DFT (r2SCAN) run on MgAuSn (P6_3mc) (remark: without LO-TO splitting) finished: maximum zone-center phonon frequency (no LO-TO splitting) = 220 1/cm